Calculated properties

* BCaNPd (space group No. 129): r2SCAN formation energy -1.1 eV per atom